When a neutral $\mathrm{Mg_{i}}$ center in Mg$_{2}$ZnGa$_{9}$ (space group P4/mmm) (24-atom cell, from the pure elements) is calculated with HSE06 (remark: doubtful: it includes the strain energy of another functional's geometry), the ΔE$_{f}$ is 0.49 eV. We ran r2SCAN on a neutral $\mathrm{Cu_{i}}$ center in ordered PbS$_{0.2}$Te$_{0.8}$ (space group C2/m) (30-atom cell, from the pure elements) and found that its ΔE$_{f}$ is 1.26 eV. We ran PET-OMat-S (machine-learned potential) on a neutral $\mathrm{Te_{i}}$ center in WMoS$_{2}$Te$_{2}$ (space group P$\bar{3}$m1) (48-atom cell, from the pure elements) (remark: doubtful: it includes the strain energy of another functional's geometry) and found that its ΔE$_{f}$ is 2.99 eV. When a neutral $\mathrm{Vac_{Hf}}$ center (site 4 of 4) in ordered Hf$_{0.875}$Ti$_{0.125}$C (space group P4/mmm) (32-atom cell, from the pure elements) is calculated with AM05 (remark: doubtful: it includes the strain energy of another functional's geometry), the ΔE$_{f}$ is 9.69 eV.